Crystal	Symmetry	Case	Functional	Remark	Result
hexagonal Zr	No. 194	Cu(i) diffusion	r2SCAN	not checked against measurements; a lower path may be missing	solution energy at the highest saddle (against bulk Cu) 1.80 eV
tetragonal MoSi2	No. 139	Cu(i) diffusion	optB86b-vdW on r²SCAN geometries	not checked against measurements; may not be converged with the cell's size	solution energy at the highest saddle (against bulk Cu) 6.14 eV
Ti	P63/mmc	Si migration by the interstitial mechanism	optB86b-vdW on r²SCAN geometries	not checked against measurements	solution energy at the highest saddle (against bulk Si) 1.03 eV
hexagonal HfB2	No. 191	Cu(i) diffusion	r2SCAN	not checked against measurements; may not be converged with the cell's size	solution energy at the highest saddle (against bulk Cu) 9.98 eV